Calculated properties

InGa5As5Sb (P3m1), neutral antimony antisite on the gallium site (SbGa) (site 5 of 5), 36 atoms/cell
functional: LDA
remark: doubtful
net μ_spin per cell: 0.367 μ_B
maximum atom-resolved spin moment: 0.034 μ_B

C15 HfZn2 (Fd-3m), neutral Hf vacancy, 24-atom cell
functional: revTPSS
remark: doubtful
density of states within about 0.4 eV of the Fermi energy: 0.708 states/eV per atom

Pt3ZnO6 (Cmmm)
functional: PBE
mean atomic volume: 12 Å^3/atom

GeSi3O8 (Cmmm), (100) surface, 9.1 Å film
functional: PBEsol
ionization potential: 7.8 eV

PdPt, (101)-oriented film, approximately 11 Å thick, {111} in cubic notation, with rhodium replacing the outermost palladium
functional: PBE
magnetic moment per atom: 0.4 μ_B/atom

Li2Ga2AlGe (P1)
functional: PBE
density of states within about 0.4 eV of the Fermi energy: 0.253 states/eV per atom

GeSi7 (Amm2), As substituting for Ge, 1 in 4
functional: LDA
remark: doubtful: it includes the strain energy of another functional's geometry
substitutional energy: 0.3 eV

In4TeSeS2 (Pm)
functional: r2SCAN+D4
me*: 0.16 m0

GaAlNP (P3m1), (11-20) surface plane, 5.3 Å slab
functional: PBE
theoretical minimum vertical band gap: 1.271 eV

BaCaZr2O6 (P4/mmm)
functional: PBE
mean atomic volume: 15 Å^3/atom

Cd2V2O7 (C2/m), (110) surface, 16.3 Å film
functional: PET-OMat-S (machine-learned potential)
surface energy σ: 0.4 J/m^2

Pt2CoNi5 (Immm)
functional: PBEsol
ΔEf: 0.0 eV per atom

Au3Cu3Sn2 (Amm2), Ag substituting for Au (site 2 of 2), 16.7% Ag
functional: PBEsol
unit-cell edge length a: 4.343 angstrom
unit-cell parameter b: 6.048 angstrom
c lattice constant: 10.05 angstrom
avg. dopant–NN distance (12 neighbors): 2.878 angstrom
volumetric strain based on volume per atom: -0.283 %

ScZnInO4 (R3m)
functional: PBE
mean atomic volume: 13 Å^3/atom

calcite CaCO3 (R-3c), fluorine incorporated on the oxygen sublattice (FO), substitution level 1/24
functional: AM05
net μ_spin per cell: 1 μ_B
maximum atom-resolved spin moment: 0.555 μ_B

L10 NiPt (P4/mmm), (110) surface plane, 3.8 Å slab
functional: PBEsol
mean nearest-neighbour distance: 2.516 angstrom
height difference between the highest and lowest nuclei in the film: 1.849 angstrom
shortest nearest-neighbor distance: 2.516 angstrom

B2 AlRh (Pm-3m), Mn substituting for Al, 1 in 16
functional: MACE-MPA-0 (machine-learned potential)
substitutional energy: 1.4 eV

Fe3Ni2 (R-3m)
functional: vdW-DF2
remark: doubtful: it includes the strain energy of another functional's geometry
ΔEf: 0.1 eV per atom

HfTi2N2O (I4mm), (110) surface plane, 8.7 Å slab
functional: PBEsol
theoretical band-gap energy: 0.0 eV

NbP (I41md), (110) surface plane, 4.7 Å slab
functional: revPBE
work function: 4.6 eV

CdPdO2 (Pmna)
functional: PBE
B0: 125 GPa

zinc-blende BN, neutral boron self-interstitial (B_i), B-rich limit, 32-atom supercell
functional: SevenNet-0 (machine-learned potential)
formation enthalpy: 5.7 eV

Bi2Sb4TeSe8, sheet
functional: PBEsol
enthalpy of mixing from the two-dimensional end members Bi2Sb4Te9 and Bi2Sb4Se9 of the same structure type: 12.88 meV atom⁻¹

NbSi2, (0001)-oriented film, ≈9 Å thick, Nb → V substitution at the outermost Nb sites
functional: r2SCAN
work function: 4.1 eV

β-Sn-type InSb, (100) surface plane, 11.6 Å slab
functional: PW91
theoretical band-gap energy: 0.0 eV
experimental value: bulk InSb (zincblende, F-43m): band gap = 0.17 eV (300 K)

antifluorite K2PtCl6 (Fm-3m), (111) surface plane, 17.3 Å slab
functional: HSE06@PBE
theoretical band-gap energy: 3.3 eV

Zn5S4Te (Cm), Se substituting for S (site 2 of 4), 1 in 12
functional: TPSS
remark: doubtful: it includes the strain energy of another functional's geometry
substitutional energy: 0.2 eV

NbSn2S6 (P-3m1), indium incorporated on the tin sublattice (InSn), 25% In-doped
functional: PBE
density of states within about 0.4 eV of the Fermi energy: 0.375 states/eV per atom

HfO2, (100)-oriented film, ca. 9 Å thick
functional: PBEsol
conduction band minimum below the vacuum level: 1.8 eV

SrAgAs (P63/mmc), Pb substituting for Ag, 1 in 8
functional: r2SCAN+rVV10
remark: doubtful
net μ_spin per cell: 0.180 μ_B
maximum atom-resolved spin moment: 0.047 μ_B

WMoTe4 (Pm), Bi substituting for Te (site 4 of 8), 1 in 16
functional: PET-OMat-S (machine-learned potential)
remark: doubtful: it includes the strain energy of another functional's geometry
substitutional energy: 1.2 eV

Ru2NiAl3 (Cmmm), (010) surface plane, 12.3 Å slab
functional: PBE
work function: 4.9 eV